Cs2NaErCl6 (space group Fm-3m), Cs vacancy, in the growth that favours it most; r2SCAN+rVV10 with HSE06 band edges (remark: further charges may be stable); formation energy with Fermi level at valence band top (charge +1): 1.84 eV; formation energy with Fermi level at valence band top (charge 0): 1.79 eV; formation energy with Fermi level at valence band top (charge -1): 3.24 eV
hexagonal CaGa₂P₂ (space group P6₃/mmc, No. 194), missing P atom (VP), in the growth that favours it most; r2SCAN with HSE06 band edges; formation energy with Fermi level at valence band top (charge -3): 3.54 eV
monoclinic SrVN₂(100) (space group P2₁/c, No. 14), Sr termination above N, from the bulk band edges; r2SCAN; electron affinity: 1.65 eV
MgTi₀.₇₅Ge₀.₂₅O₃ (space group R3̄, No. 148), disordered solid solution; r2SCAN; energy of formation: -3.00 eV per atom
sinoite (Si₂N₂O), pair made of a C-for-N substitution and a missing O atom (CN–VO); HSE06 (remark: shallow levels aren't counted); highest stable charge: 2 e; lowest stable charge: -2 e
CrB-type MnB(001), MnB termination above MnB; r2SCAN; moment within spheres of topmost atoms (Mn): 3.00 μB
monoclinic Gd₅Ir₂(110) (space group C2/c, No. 15), Gd termination above Ir; r2SCAN; tensile surface stress averaged over directions: 0.8 N/m
Ga3AlN4 (space group Cm), Mg on Al's site, in the growth that favours it most; r2SCAN with HSE06 band edges (remark: further charges may be stable); formation energy with Fermi level at valence band top (charge 0): 2.09 eV; formation energy with Fermi level at valence band top (charge -1): 2.60 eV